We ran rev-vdW-DF2 on r2SCAN+rVV10 geometries on one He atom in densified SiO2 glass (at one cell's lowest site, centred 3.02 Å from the nearest atom of the undisturbed glass, closest contact He to O 3.03 Å) (remark: not checked against measurements; the glass is a bond-switching model) and found that its E_sol (vs. free gas, < 0 if bound) is -0.07 eV. We ran ωB97M-V//ωB97X-D3(BJ) on the gas-phase dissociation BCl2(OiPr)⁻ → BCl2 + OiPr⁻ (remark: not checked against measurements; the ion is at best metastable; a dipole-bound anion wouldn't show in this basis) and found that its dissociation energy at 0 K is 3.85 eV. When a surface O atom (bonded to 3 Al, and to Ga of the adsorbate; level with the adsorbate-free surface's top heavy atom; one of 3 alike) beside reacted GaMe3 (split into CH3Ga (on O) and 2 × CH3 (on Al)) on bare (0001) surface of α-Al2O3 (coverage 0.73 per nm²) is calculated with r2SCAN+rVV10 (remark: other products may be lower), the length of the shortest oxygen–aluminum bond is 1.87 angstrom, the length of the longest oxygen–aluminum bond is 2.03 angstrom and the substrate–adsorbate bond distance d(O–Ga) is 1.96 angstrom. When the band of the antisymmetric Al-N stretch of NH bonded to three Al (mixed with the skeletal bend at NH bonded to three Al; one mode per cell) at the reacting site after the step N-H* + Hf(NEtMe)4 → N-Hf(NEtMe)3* + HNEtMe on AlN(10-10) with NH2 and H coadsorbed one per site on all first-layer Al and N atoms respectively (0.9 nm² cell) is calculated with rev-vdW-DF2 (remark: not checked against measurements; the product may have lower forms), the per-cell infrared absorption intensity for light polarized normal to the surface is 1.1 km/mol. We ran DD-PBE0 on HSE06 geometries on a complex of a silicon-on-carbon antisite and a carbon vacancy defect in 4H-SiC (P63mc, No. 186) (4H polytype, charge +1, spin 1/2, on the quasi-cubic site of C and the quasi-cubic site of C, about C1 symmetry, nucleus: C with 4 Si at 1.84 to 1.91 Å, 1.84 Å from the atom with the most spin) and found that its ¹³C Fermi contact term a is 14.7 MHz, its ¹³C anisotropic hyperfine parameter b (A∥ = a + 2b) is 3.46 MHz and its spin density integrated over the atom's Voronoi cell is 0.035 electrons. We ran rev-vdW-DF2//r2SCAN+rVV10 on the reaction Hf* + 4 F* + TMEDA(g) → Hf vacancy + HfF4(TMEDA)(g) (TMEDA = tetramethylethylenediamine) at a top Hf atom (originally bonded to 6 F) on HfF4 in amorphous form (1.39 nm² cell) (remark: not checked against measurements; one site of one small amorphous model) and found that its energy change of the overall reaction per etched atom is 0.38 eV. We ran detailed balance with unit sticking on RPBE//rev-vdW-DF2 on C2H4(ads) on Mo(110) (remark: the same calculation in rev-vdW-DF2 missed its lab check on binding energies) and found that its log₁₀ of the desorption rate coefficient in s⁻¹ at 200 °C is 6.8, its log₁₀ of the desorption rate coefficient in s⁻¹ at 300 °C is 8.5 and its log₁₀ of the desorption rate coefficient in s⁻¹ at 400 °C is 9.7. When an N atom (bonded to H and 2 C) of gaseous N,N'-diisopropylacetamidine (HiPr-amd) (isolated molecule) is calculated with r2SCAN on r2SCAN+rVV10 geometries, the Q_Bader of N (ground state) is -1.28 e and the Bader atomic charge q(N) in the core-hole final state, hole charge counted is -1.22 e. We ran hybrid DFT (HSE06) on interstitial Ta in zinc-blende AlP (F-43m) and found that its dNN(Ta–Al) at q = +2 is 2.61 angstrom and its dNN(Ta–Al) at q = +1 is 2.53 angstrom. We ran B2GP-PLYP-D3(BJ)//ωB97X-D3(BJ) on gaseous CuCp(NMe3) (name: (cyclopentadienyl)(trimethylamine)copper) (remark: not checked against measurements) and found that its adiabatic ionization energy is 6.63 eV. We ran CCSD(T)//ωB97X-D3(BJ) on gaseous Mn(CO)3 (name: tricarbonylmanganese) (remark: not checked against measurements; spin-contaminated; a ground state's spin is unsure) and found that its electron affinity E(optimized neutral) − E(optimized anion) is 1.32 eV. When wurtzite AlN alloyed with Mg and Sn at 8.33% and 8.33% of the cation sites, respectively (stress-free, one quasi-random Al40Mg4Sn4N48 cell) is calculated with DFT (PBEsol), the open-circuit longitudinal sound velocity along the c axis is 9.66 km s⁻¹. When MoO2Cl2 adsorbed on a full inhibitor layer of butanethiol (bound by BuSH → C4H9S* + H*; 5.1 per nm²), less one molecule per cell, on clean (001) surface of C54-type TiSi2 (1.57 nm² cell) is calculated with transition-state theory on r2SCAN+rVV10 (remark: not checked against measurements; the slab has a lower form; with estimated vibrations), the Arrhenius activation energy of molecular desorption at 400 °C is 2.04 eV, the log10 of the pre-exponential factor for molecular desorption in s⁻¹ at 400 °C is 17.9, the base-10 logarithm of the rate constant for desorption of the intact molecule in s⁻¹ at 250 °C is -1.8, the base-10 logarithm of the rate constant for desorption of the intact molecule in s⁻¹ at 400 °C is 2.6 and the base-10 logarithm of the rate constant for desorption of the intact molecule in s⁻¹ at 550 °C is 5.4. We ran DFT (r2SCAN) on an O atom (bonded to 1 In, 1 Ga and 1 Zn; 3.91 Å from the defect) at interstitial H (charge -1; as a hydroxyl; nearest metals Ga at 2.5 Å, Zn at 2.5 Å, Ga at 2.6 Å, In at 3.0 Å and Zn at 3.4 Å) in amorphous indium gallium zinc oxide with an atomic ratio of In:Ga:Zn = 1:3:2 (remark: such values missed their lab check; a learned potential made the glass; metals trap two of the electrons, and in HSE06 such forms are almost never as stable as charge +1) and found that its C_Q(¹⁷O) is 5.10 MHz and its ηQ is 0.29. We ran harmonic transition-state theory on r2SCAN+rVV10//rev-vdW-DF2 on the reaction Ru(chd)(CO)3* → Ru(CO)3* + chd* on Ru(0001) precovered with 5.0 O per nm² (1.59 nm² cell, chd: 1,3-cyclohexadiene) (remark: the same calculation in rev-vdW-DF2 missed its lab check on clean surfaces' barriers; the path may rise further; any barrier to entering the layer is left out; only an estimate, as no saddle converged; may be too fast, as any rise to the separated fragments isn't counted) and found that its log10 of the reactive sticking coefficient at 300 °C, neglecting site blocking by the layer is -2.4. We ran harmonic transition-state theory on optB88-vdW//rev-vdW-DF2 on the ligand dissociation step Pt(acac)2* → Pt(acac)* + acac* over Pt(111) (acac: acetylacetonate) (remark: the same calculation in rev-vdW-DF2 missed its lab check on barriers; DFT didn't follow the whole path; the saddle is mainly another motion than the bond's breaking) and found that its log10 of the forward rate constant in s⁻¹ at 200 °C is 4.0, its log10 of the forward rate constant in s⁻¹ at 300 °C is 5.9, its log10 of the forward rate constant in s⁻¹ at 400 °C is 7.3, its 300 °C reverse rate constant per site at unit coverages, log10(k/s⁻¹) is 9.0 and its log10 γ at 300 °C, γ = reaction probability per gas-surface collision is 0.0. We ran hybrid DFT (HSE06) on Al in place of Si in the a-SiO2 stack between Mo(110) electrodes, with an added 1.8 O/nm² (3.2 Å from the electrode's outer plane at interface 1, in the amorphous SiO2, at a site bonded to 4 O, 8.9×10¹³ per cm²) (remark: one site in one model; includes a wider rearrangement of the stack; a hybrid's energy for a metal is a doubtful reference; not checked against measurements) and found that its formation energy at the electrode's Fermi level (against fcc Al and Si) is -1.21 eV. When the gas-phase reaction WCl5 + Si(OCH3)(OSiH3)3 → W(OSi(OSiH3)3)Cl4 + CH3Cl (second reactant: a molecular model of a methoxy group; surface modeled: silica) is calculated with ωB97M-V//ωB97X-D3(BJ) (remark: not checked against measurements; strong spin-orbit coupling is left out), the ΔH_rxn at 298 K is -80.4 kJ mol⁻¹, the Gibbs free energy of reaction at 100 °C and 1 bar is -64.5 kJ mol⁻¹, the Gibbs free energy of reaction at 200 °C and 1 bar is -60.8 kJ mol⁻¹, the Gibbs free energy of reaction at 300 °C and 1 bar is -57.3 kJ mol⁻¹ and the Gibbs free energy of reaction at 400 °C and 1 bar is -53.9 kJ mol⁻¹. We ran optB88-vdW//rev-vdW-DF2 on an adsorbate layer of NO on TaSi2(10-12) with Si termination (1.53 nm² cell) (remark: not checked against measurements; the surface itself rearranges; at best metastable in rev-vdW-DF2; a forced packing, past saturation) and found that its mean energy of adsorption per adsorbed species at 10.5 nm⁻² (more negative = stronger binding, zero = unbound) is -1.89 eV. When substitutional silver in Ir (Fm-3m, No. 225) is calculated with optB86b-vdW on r2SCAN geometries (remark: not checked against measurements), the E_sol(Ag) vs. bulk Ag is 1.44 eV. We ran LAK on r2SCAN geometries on an O atom (bonded to 2 In and 1 Ga; 3.80 Å from the defect) at interstitial H (charge -1; as a hydroxyl; nearest metals Zn at 2.3 Å, Ga at 2.4 Å, Ga at 2.4 Å, In at 2.8 Å and In at 2.9 Å) in amorphous indium gallium zinc oxide with an atomic ratio of In:Ga:Zn = 2:2:1 (remark: such values missed their lab check; a learned potential made the glass; it may ionize in a larger cell; metals trap two of the electrons, and in HSE06 such forms are almost never as stable as charge +1) and found that its C_Q(¹⁷O) is 4.78 MHz. When V_O defect in the interface region of Si4O5N2 on Si(001) (4.7 Å into the amorphous Si4O5N2 from interface 1, total charge 0, reaction: among the atoms of Si-Si + H2O, a step that breaks O-H and forms Si-H) is calculated with HISS (remark: one path at one site in one model; a more direct path may be much lower; may include a change elsewhere in the stack; not checked against measurements), the ETS − EIS is 0.10 eV and the Ea,rev is 3.81 eV. We ran r2SCAN+rVV10 on monoclinic Hf0.5Zr0.5O2, space group P21/c, doped with strontium (6.25% of cation sites) and containing 3.12% compensating oxygen vacancies (stress-free, one quasi-random Hf15Zr15Sr2O62 cell) and found that its ECN of Sr is 5.6, its mean bond length of strontium atoms is 2.413 angstrom, its ECN of Hf is 6.6, its mean bond length of hafnium atoms is 2.122 angstrom, its ECN of Zr is 6.5 and its mean bond length of zirconium atoms is 2.135 angstrom. When an O atom (bonded to 1 In, 1 Ga and 2 Zn; to 2 In and 2 Zn without the defect; 2.74 Å from the defect) at an O vacancy holding one H (charge +1; as H on metal; the missing O was bonded to 1 In and 2 Zn; nearest metals Zn at 2.0 Å, Zn at 2.2 Å, In at 2.5 Å, Zn at 3.0 Å and In at 3.1 Å) in amorphous indium gallium zinc oxide with an atomic ratio of In:Ga:Zn = 2:1:3 is calculated with DFT (r2SCAN) (remark: not checked against measurements; a learned potential made the glass; without the cell's charged background, about 0.2 eV higher per unit of positive charge; with the core hole its sign may differ), the O 1s XPS binding energy shift (initial-state approximation) referenced to the mean of all O sites in the defect-free film is -0.62 eV and the initial-state oxygen 1s core-electron binding energy minus that of the same atom without the defect is 0.06 eV. When an isolated neutral Cr–Ru atom pair (lowest electronic state found, relative to the separate atoms) is calculated with scalar-relativistic Hartree-Fock (remark: not checked against measurements), the pair potential V(r) at r = 2 Å is 2.378 eV. When the gas-phase dissociation Si(CH2Ph)Cl3⁺ → Si(CH2Ph)Cl2⁺ (rearranged) + Cl is calculated with ωB97M-V//ωB97X-D3(BJ) (remark: not checked against measurements), the dissociation energy at 0 K is 2.88 eV. We ran hybrid DFT (HSE06) on C on O's site in a stack of orthorhombic Hf0.5Zr0.5O2 between TiN(111) electrodes with 5.6 more O per nm² (6.7 Å from the electrode's outer plane at interface 1, in the orthorhombic Hf0.5Zr0.5O2, at a site bonded to 2 Hf + 1 Zr, 6.3×10¹³ per cm²) (remark: one site in one model; run without spin) and found that its charge state adopted at the electrode's Fermi energy is -2 e, its number of electrons transferred from the defect to the electrode (Bader) is -0.88, its shortest bond distance from the C atom, to a neighboring Zr is 2.06 angstrom and its Bader effective charge of the C atom (negative = electrons gained) is -1.86 e. We ran transition-state theory on optB88-vdW//r2SCAN+rVV10 (no better than guessing on published processes) on the initial uptake of bis(ethylcyclopentadienyl)ruthenium after the inhibitor aniline (100 Pa; a layer with a one-molecule gap in each cell wherever it stays) on clean Ru(0001) slab versus a β-Si3N4(0001) slab with mixed termination (6.0 OH + 6.0 NH per nm²) (precursor at 10 Pa) (remark: r2SCAN+rVV10 missed its lab check on sticking probabilities; first steps on ideal surfaces, not a film's selectivity; the slab has a lower form; this approach missed its lab check on selectivity; uptake on Ru(0001) may be too high) and found that its decimal log of the ratio of uptake rates on Ru(0001) and on OH-terminated Si3N4 at 150 °C is 19.1, its decimal log of the ratio of uptake rates on Ru(0001) and on OH-terminated Si3N4 at 250 °C is 15.2 and its decimal log of the ratio of uptake rates on Ru(0001) and on OH-terminated Si3N4 at 350 °C is 12.5. We ran CCSD(T)//ωB97X-D3(BJ) on gas-phase ZnHCl fragmenting into ZnCl and atomic hydrogen (remark: not checked against measurements) and found that its D_0 is 3.43 eV. We ran DFT (r2SCAN) on solute Na atoms in CuAl2 (I4/mcm, No. 140) (rich limits set by the pure elements or spontaneous vacancies, ignoring other compounds) (remark: this method missed its lab check; this route is in doubt) and found that its Q (V_Al mechanism, equilibrium, Cu-rich, from the most stable site) is 1.64 eV and its activation energy for Al-vacancy-mediated diffusion at equilibrium under Al-rich conditions, referenced to the most stable site is 1.88 eV. We ran r2SCAN+rVV10 on the reaction Si-H* + SnCl4 → Si-Cl* + SnHCl3 on Si(110), with one H on each top Si atom (1.25 nm² cell) and found that its Si–Cl separation at the saddle point for the bond that forms is 2.53 angstrom, its Sn–H separation at the saddle point for the bond that forms is 1.86 angstrom, its Si–H separation at the saddle point for the bond that breaks is 1.91 angstrom, its Sn–Cl separation at the saddle point for the bond that breaks is 2.57 angstrom, its lower limit on the imaginary-mode wavenumber at the TS is 147 cm-1 and its ZPE correction to the transition-state energy, relative to the separated reactants is -0.05 eV. When the reaction H2* → 2 H* on Al-terminated RuAl(100) precovered with 7.4 Al per nm² (1.07 nm² cell) is calculated with harmonic transition-state theory on rev-vdW-DF2 (remark: this method missed its lab check on clean surfaces' barriers; a stray imaginary mode, so a lower structure may lie near), the log10 of the forward rate constant in s⁻¹ at 200 °C is 2.8, the log10 of the forward rate constant in s⁻¹ at 300 °C is 4.0 and the log10 of the forward rate constant in s⁻¹ at 400 °C is 4.8.